First-principles data

Q: What does HSEsol give for monoclinic Zn3CdTe4 (No. 6)?
A: The calculated lowest direct bandgap is 1.92 eV, the theoretical density is 5.78 g cm⁻³ and the formation energy with respect to competing phases is 14 meV per atom.

Q: What does DFT (PBE) give for trigonal MgCu2O2 (No. 164)?
A: The theoretical density is 5.85 g cm⁻³, the formation energy with respect to competing phases is 214 meV per atom, the cohesive energy (E_coh) is 4.05 eV/atom and the density of states at the Fermi energy is 0.78 per eV per atom.

Task: estimate the DFT (r2SCAN) result for tetragonal Mn2ThGe2 (No. 139).
Answer: theoretical density 8.58 g cm⁻³, cohesive energy (E_coh) 4.63 eV/atom and density of states at the Fermi energy 0.265 per eV per atom

Q: What does DFT (r2SCAN) give for orthorhombic RuMgSi (No. 62)?
A: The magnetic moment per atom is 0.00 μB/atom.

Task: estimate the r2SCAN+rVV10 result for Zn8(ClO4)(NO3)15 (R3).
Answer: theoretical density 3.10 g cm⁻³, formation energy with respect to competing phases 21 meV per atom and cohesive energy (E_coh) 3.70 eV/atom

Q: What does r2SCANh give for orthorhombic CuCrO4 (copper(II) chromate) (No. 63)?
A: The magnetic moment per atom is 0.00 μB/atom.

Task: estimate the r2SCAN+rVV10 result for AgSe3I (Pmna).
Answer: calculated electronic band gap 1.56 eV

Q: What does an optimally tuned hybrid (PBE-based, with a spin-orbit correction) give for LiRaF3 (Pm-3m)?
A: The calculated difference between the minimum direct gap and the fundamental gap with the optimally tuned hybrid functional is 0.00 eV.

Task: estimate the r2SCAN+U result for monoclinic Mn2Na3Sb3O12 (No. 3).
Answer: theoretical density 4.49 g cm⁻³ and formation energy with respect to competing phases 103 meV per atom

Q: What does DFT (r2SCAN) give for rhombohedral Zn15Ni2Ca2 (No. 166)?
A: The volume per atom is 15.3 A^3/atom.

Task: estimate the DFT (r2SCAN) result for orthorhombic Ru3Pa3Th4 (No. 63).
Answer: E_f -0.27 eV/atom

Q: What does r2SCAN+rVV10 give for rhombohedral CdHgSe2 (No. 160)?
A: The magnetic moment per atom is 0.00 μB/atom.

Task: estimate the r2SCAN+rVV10 result for tetragonal SrTl2Cl4 (No. 123).
Answer: magnetic moment per atom 0.00 μB/atom

Task: estimate the DFT (r2SCAN) result for Rh2ZrAl (Fm-3m).
Answer: magnetic moment per atom 0.00 μB/atom

Q: What does DFT (r2SCAN) give for orthorhombic Rb3Al2P3O12 (No. 36)?
A: The calculated lowest direct bandgap is 5.19 eV.

Task: estimate the DFT (r2SCAN) result for monoclinic Co3Fe5P4 (No. 6).
Answer: largest local moment 2.57 Bohr magnetons, magnetisation μ0M 0.86 T, absolute spin polarisation at the Fermi level 46 % and energy of the lowest non-ferromagnetic order relative to the ferromagnetic state 37 meV per magnetic atom

Task: estimate the DFT (r2SCAN) result for cubic Rh2VLi (No. 225).
Answer: E_f -0.45 eV/atom

Task: estimate the r2SCAN+U result for monoclinic CrFeO4F (No. 15).
Answer: largest local moment 3.99 Bohr magnetons, magnetisation μ0M 0.00 T and energy of the lowest non-ferromagnetic order relative to the ferromagnetic state -79 meV per magnetic atom

Measurements on LiF (Fm-3m) find a band gap of 14.2 eV (bulk).
Task: estimate the hybrid DFT (HSE06) result for rocksalt lithium fluoride.
Answer: calculated electronic band gap 11.67 eV

Task: estimate the DFT (PBE) result for rhombohedral MnKBr2Cl2 (No. 148).
Answer: magnetic moment per atom 0.67 μB/atom

Q: What does DFT (r2SCAN) give for layered hexagonal MoMgN2?
A: The magnetic moment per atom is 0.00 μB/atom.

Q: What does r2SCAN+rVV10 give for monoclinic CsI4 (No. 14)?
A: The E_f is -0.77 eV/atom.

Q: What does DFT (r2SCAN) give for FeSnF6 (R-3)?
A: The theoretical density is 4.37 g cm⁻³, the formation energy with respect to competing phases is 6 meV per atom and the cohesive energy (E_coh) is 4.25 eV/atom.

Q: What does DFT (PBEsol) give for cubic SnPtLu (No. 216)?
A: The volume per atom is 22.7 A^3/atom.